First-principles data

Formula & Space group & Case & Method & Result \\
\hline
AlCdSbSe & No. 160 & -1% biaxial strain in the (0001) plane & MACE-MPA-0+D3(BJ) (machine-learned potential) & volume 28 Å³/atom \\
Y2Ru2Zn & Immm & +1.2% shear strain between [010] and [100] & r²SCAN+rVV10 & calculated Eg 0.0 eV \\
InRuSc2 & No. 123 & at 6 GPa & DFT (r2SCAN) & ΔV/V0 -5.244 % \\
AgGaSSe & No. 160 & - & rVV10 & E_f -0.1 eV atom⁻¹ \\
AgLaSn & P63/mmc & - & hybrid DFT (HSE06) & volume 27 Å³/atom \\
AgLa5S8 & No. 82 & - & DFT (r2SCAN) & lattice parameter along the a axis 8.703 Å; length of lattice vector c 8.794 Å; theoretical density 5.279 g/cm3; average nearest-neighbour interatomic distance 2.877 Å \\
barium aluminum tantalate & No. 225 & - & r²SCAN+D3(BJ)-ATM & CBM effective mass 0.92 m₀ \\
Al7Ir & No. 65 & - & DFT (r2SCAN) & volume 15 Å³/atom \\